First-principles data

PBEsol+DMFT run on hexagonal NbCu₂ (P6₃/mmc) finished: largest long-lived d-shell local moment in the paramagnetic state = 0.377 μB, largest instantaneous d-shell magnetic moment = 1.818 μB, quasiparticle mass renormalization = 1.206